Calculated properties

With HSE06-D3(BJ)//r²SCAN+rVV10, we obtain for the ligand transfer O* + PCl3 → O-PCl2* + Cl*, which hands Cl to a top Si atom (originally bonded to 4 O) on amorphous SiO2 with 1.4 free OH per nm² (1.45 nm² cell) (remark: not checked against measurements; one patch of a glass that a learned potential made; the site is in a strained three-membered ring; the surface is metastable, as it has a lower form) a pre-reaction adsorption energy, negative for a bound state of -0.57 eV, a reaction energy relative to the separated reactants of -1.68 eV and a lowest reaction energy found among the sites, separated reactants to product of -1.82 eV. With HSE06-D3(BJ)//r²SCAN+rVV10, we obtain for the reaction SiH4(g) → SiH3* + H* (dissociative adsorption) at two neighbouring atoms of a step's edge (bare Si and bare Si) on otherwise H-passivated Si(001)-2×1 surface with non-rebonded SB steps (A = 4.73 nm² per surface cell) (remark: not checked against measurements) an adsorption energy prior to reaction, negative for binding of -0.33 eV and a reaction energy from separated reactants to product of -2.45 eV.